| Crystal | Space group | Theory | Remark | Formation energy from the elements [eV atom⁻¹] |
|---|---|---|---|---|
| cobalt gold silicide Co2Au5Si | Pbam | PET-OMat-S (machine-learned potential) | - | 0.06 |
| KHgH3 | Pm-3m | SCAN | doubtful: it includes the strain energy of another functional's geometry | 0.00 |
| intermetallic InAl2 | P-3m1 | GGA-PBEsol | - | 0.13 |
| niobium molybdenum oxide Nb2MoO6 | P-31m | r²SCAN | - | -2.44 |
| rubidium copper chloride Rb2CuCl3 | I4/mmm | LDA | doubtful: it includes the strain energy of another functional's geometry | -1.36 |
| Co5PtAl6 | Cmmm | LAK | doubtful: it includes the strain energy of another functional's geometry | -0.54 |
| Ce2RhCuGe4 | Amm2 | GGA-PBEsol | - | -0.70 |
| calcium iron rhodium phosphide CaFeRhP2 | C2 | GGA-PBEsol | doubtful: it relaxed to a cell whose proportions differ from the given one's by over 8% | -1.00 |